Simulation summary

Crystal & Space group & System & Functional & Remark & ²⁹Si isotropic hyperfine coupling constant [MHz] & ²⁹Si anisotropic hyperfine parameter b (with A∥ = a + 2b) [MHz] \\
\hline
diamond cubic Si & - & platinum interstitial, charge +1, spin 1/2, about C2h symmetry, nucleus: Si with 4 Si at 2.32 to 2.60 Å and 1 Pt at 2.41 Å, 2.6 Å from the atom with the most spin, mean of 4 alike & PBEsol on HSE06 geometries & probably depends on the cell's size; the isotropic part lacks core polarization & -2.56 & -2.19 \\
beta-Si3N4 & P63/m & C on Si's site next to interstitial H, charge 0, spin 1/2, about Cs symmetry, nucleus: Si with 4 N at 1.72 to 1.77 Å, 2.72 Å from the atom with the most spin, mean of 2 alike & r2SCAN on HSE06 geometries & this charge is never the stable one; the isotropic part lacks core polarization & -28.3 & -1.90 \\
Si2N2O & Cmc21 & C on N's site next to a vacancy of N, charge +3, spin 1/2, about C1 symmetry, nucleus: Si with 1 O at 1.61 Å and 3 N at 1.71 to 1.74 Å, 4.43 Å from the atom with the most spin & PBEsol on HSE06 geometries & the isotropic part lacks core polarization & -5.32 & -0.69 \\
4H-SiC & P6$_3$mc & carbon–oxygen defect pair (C$_{i}$–O$_{i}$), 4H polytype, charge -1, spin 1/2, about Cs symmetry, nucleus: Si with 4 C at 1.76 to 1.89 Å, 1.76 Å from the atom with the most spin & DFT-HSE06 & the isotropic part lacks core polarization & 30.5 & 0.74 \\
α-quartz SiO$_2$ & P3$_2$21 & vanadium substituting for silicon, charge 0, spin 1/2, about C2 symmetry, nucleus: Si with 4 O at 1.61 to 1.62 Å, 3.18 Å from the atom with the most spin, mean of 2 alike & PBEsol on HSE06 geometries & the isotropic part lacks core polarization & -5.03 & -0.96 \\
zircon-type HfSiO$_4$ & - & nitrogen–vacancy defect pair (N$_{O}$–V$_{O}$), charge 0, spin 1/2, about Cs symmetry, nucleus: Si with 1 N at 1.63 Å and 2 O at 1.64 Å, with the most spin & PBEsol on HSE06 geometries & this charge is never the stable one; the isotropic part lacks core polarization & -269 & -33.0 \\
monoclinic Ga$_2$O$_3$ & - & silicon–oxygen defect pair (Si$_{Ga}$–O$_{i}$), charge 0, spin 1/2, on the Ga site with 4 O at a mean 1.84 Å, about C1 symmetry, nucleus: Si with 5 O at 1.69 to 1.76 Å, part of the defect, 1.7 Å from the atom with the most spin & PBEsol on HSE06 geometries & this charge is never the stable one; the isotropic part lacks core polarization & 27.8 & -1.29 \\